formula & symmetry & case & functional & remark & result \\
\hline
tetragonal AgInSn & P42/mmc & - & PET-MAD-S 1.6 (machine-learned potential) & - & c44 9.79 GPa; Poisson's ratio from the Hill-averaged bulk and shear moduli 0.420; polycrystalline longitudinal elastic wave velocity vl 3.066 km s⁻¹; speed of sound (shear waves, polycrystal) 1.138 km s⁻¹; Debye temperature (elastic) 131.9 K \\
monoclinic LaThN2I & P21/m & - & MACE-MPA-0 (machine-learned potential) & - & formation energy -1.75 eV/atom \\
rhombohedral Mg2Zn3Al & R-3m & biaxial ε∥ = -0.8%, (0001) plane & AM05 & - & DOS within ~0.2 eV of EF 0.323 states/eV per atom \\
trigonal SrMgNI & P-3m1 & - & TM & - & formation energy -0.93 eV/atom \\
Ba2Ag2AsSb & P-6m2 & - & PET-MAD-S 1.6 (machine-learned potential) & without LO-TO splitting & maximum zone-center phonon frequency (no LO-TO splitting) 162 cm^-1 \\
FeTaF6 & Fm-3m & +1% uniaxial strain along [001] & PBEsol & - & mean atomic volume 16.3 Å³/atom \\
A15 Nb3Rh & - & biaxial ε∥ = +1.5%, (001) plane & AM05 & - & DOS within ~0.2 eV of EF 0.776 states/eV per atom; strain energy per atom 10.28 meV atom⁻¹; avg. in-plane stress (+ = tension) 6.508 GPa \\
CaNiF6 & R-3 & +3% uniaxial strain along [1-100] & DD-r2SCANH & - & computed direct gap Eg,dir 6.769 eV \\
half-Heusler MgPtSb & F-43m & -0.5% biaxial strain in the (110) plane & r2SCAN-L & - & mean atomic volume 20.9 Å³/atom \\
tetragonal Ag4SnBi & P4/mmm & - & HSE06 & - & DOS within ~0.2 eV of EF 0.334 states/eV per atom; c11 73.72 GPa; c12 73.90 GPa; c13 71.57 GPa; c33 62.57 GPa; c44 21.10 GPa \\
trigonal GaSc2Al3N6 & P3m1 & - & HSE06 & - & computed band-gap energy 1.71 eV \\
tetragonal LaAg2HgSi & I4mm & - & PET-OMat-S (machine-learned potential) & without LO-TO splitting & maximum zone-center phonon frequency (no LO-TO splitting) 258 cm^-1 \\
monoclinic Li3AgSi2O6 & P21 & - & WC & doubtful: it includes the strain energy of another functional's geometry & formation energy -2.21 eV/atom \\
delafossite YCuO2 & R-3m & +1.5% shear strain between [11-20] and [1-100] & PBEsol & without LO-TO splitting & maximum zone-center phonon frequency (no LO-TO splitting) 674 cm^-1 \\
monoclinic CdSnS2 & C2/m & biaxial ε∥ = -1.2%, (001) plane & r²SCAN & doubtful: the gap is so narrow that the bands may be crossed or inverted & computed direct gap Eg,dir 0.952 eV \\
rhombohedral Zr3SeS5 & R3 & - & optB88-vdW & - & minimum optical phonon frequency ω_min at the Γ point (imaginary modes negative) 63.48 cm^-1 \\